Computed values

compound & system & functional & Si-O bond length of the newly formed bond in the product [Å] \\
\hline
chlorinated α-Al$_{2}$O$_{3}$(0001), with 5.1 terminal Cl and 5.1 bridging OH per nm² & reaction O-H* + SiH3(NiPr2) → O-SiH3* + HNiPr2 (first ligand exchange), in-plane supercell area 1.37 nm² & r2SCAN+rVV10 & 1.74 \\
Ge(100)-2×1 covered by OH and H (one each per dimer), same-side OH arrangement along the dimer row & reaction O-H* + SiH(NMe2)3 → O-SiH(NMe2)2* + HNMe2 (first ligand exchange), in-plane supercell area 1.28 nm² & r2SCAN+rVV10 & 1.65 \\